Calculated properties

compound  case  method  lowest Wiberg bond order from Co to the ligand's carbonyl O  highest Wiberg bond order from Co to the ligand's carbonyl O  minimum Co–water Wiberg bond order  Co–H₂O Wiberg bond order (highest value)
uncharged aqueous species [Co(C5H7O2)2(H2O)2]  octahedral, quartet, ligand bound by 4 carbonyl O; ligand, in any protonation state: acetylacetonate  ωB97M-V/SMD//B3LYP-D4 with no outer waters  0.19  0.20  0.12  0.13